tin monophosphide (I4mm), (100) surface, d_slab = 11.5 Å; r2SCAN+D3(BJ); work function Φ: 4.84 eV
BaCoNiAs2 (I-4m2), (100) surface, d_slab = 4.0 Å; DFT-PBE; work function Φ: 4.25 eV
TiB (Pnma), (010) surface, 7.6 Å film; DFT-PBEsol; work function Φ: 3.93 eV
Ti2CN (P4/mmm), (110) surface, d_slab = 4.3 Å; DFT (LDA); work function Φ: 3.57 eV
HfZrTaSe6, neutral Se vacancy (next to 2 Hf and 1 Ta) in a sheet, 27-atom cell; DFT-PBE; work function Φ: 4.85 eV
Hf3ZrN4 (Imm2), (100) surface, d_slab = 4.8 Å; DFT-r2SCAN; work function Φ: 3.88 eV
TiGeSi (C2/c), (010) surface, d_slab = 4.2 Å; DFT-PBE; work function Φ: 4.49 eV
palladium monogermanide, film, in (001) orientation,, around 10 angstroms thick, outermost germanium swapped out for silicon; r2SCAN+rVV10; work function Φ: 4.69 eV
indium (P63/mmc), (0001) surface, d_slab = 5.5 Å; PBEsol+D3(BJ); work function Φ: 4.15 eV [experiment: In (phase not stated): work function 4.12 eV (polycrystal or average over low-index faces)]
Pt2GeSi, film, in (100) orientation,, thickness ≈ 10 Å, indexed as {110} in the underlying tetragonal cell, Ti substituted for the outermost Ge; DFT-PBEsol; work function Φ: 4.53 eV
Mn2P2SeS5, sheet; DFT-PBEsol (remark: not the ground state; doubtful); work function Φ: 5.13 eV
Sn2STe (R-3m), (11-20) surface, d_slab = 6.4 Å; DFT-PBE; work function Φ: 4.27 eV
zirconium monosulfide, film, in (110) orientation,, roughly 8 angstroms thick; PW91; work function Φ: 3.05 eV
AlSb (Cmcm), (100) surface, 5.5 Å film; PBE+D4+SOC; work function Φ: 4.66 eV [experiment: AlSb (zincblende, F-43m): work function 4.86 eV]
ReSSe (P-3m1), sheet, 3 layers; r2SCAN+rVV10 (remark: doubtful); work function Φ: 4.25 eV
SnHfGe2 (R3m), (11-20) surface, d_slab = 4.3 Å; DFT-r2SCAN (remark: doubtful: the cells may differ in a second way, such as a distortion that only some of them made, so their differences needn't come from the stated change); work function Φ: 3.63 eV
tantalum disulfide, substitutional iodine on the sulfur site in a sheet, on 1 of 24 sublattice sites; DFT-PBEsol (remark: doubtful); work function Φ: 5.96 eV
Cu2InAl3 (Fmm2), (110) surface, 6.5 Å film; DFT-PBEsol; work function Φ: 4.45 eV
Hf2TiC3 (I4/mmm), (110) surface, d_slab = 11.3 Å; r2SCAN+SOC; work function Φ: 4.20 eV
B2 CoFe (Pm-3m), (110) surface, d_slab = 9.9 Å; vdW-DF; work function Φ: 4.43 eV
TiNbO4 (Cmmm), (100) surface, d_slab = 9.9 Å; vdW-DF-cx; work function Φ: 4.90 eV
iron (Fm-3m), (001) surface, d_slab = 3.4 Å; DFT-PBEsol (remark: doubtful); work function Φ: 4.96 eV [experiment: Fe (bcc, Im-3m): work function 4.68 eV (single crystal, (001) face)]
rutile vanadium dioxide, (100) surface, d_slab = 11.4 Å; PBE+U (remark: doubtful); work function Φ: 5.55 eV [experiment: VO2 (P21/c): work function 4.81 eV]
Li2Ag (R3m), (11-20) surface, d_slab = 7.4 Å; DFT-PBEsol; work function Φ: 2.87 eV
ScVSi4 (F222), (110) surface, d_slab = 8.3 Å; DFT-PBE; work function Φ: 3.93 eV
WMo2Si6 (C222), (001) surface, d_slab = 6.6 Å; DFT-PBEsol; work function Φ: 4.31 eV
TiIrO4, (100) film, about 10 Å thick ({110} on the underlying tetragonal axes); DFT-r2SCAN; work function Φ: 5.99 eV
Ba2Sn (Pnma), (010) surface, d_slab = 8.5 Å; DFT-PBE; work function Φ: 2.63 eV
CrAsSe4 (P2/m), sheet, 1 layer; DFT (LDA); work function Φ: 5.84 eV
TiMoN2 (P-3m1), (10-10) surface, d_slab = 9.8 Å; DFT-PBEsol; work function Φ: 4.27 eV
LiIn (Pm-3m), (110) surface, d_slab = 18.9 Å; DFT-PBEsol; work function Φ: 3.57 eV
Ti2Ga (P63/mmc), (10-10) surface, d_slab = 3.9 Å; vdW-DF-C09; work function Φ: 3.76 eV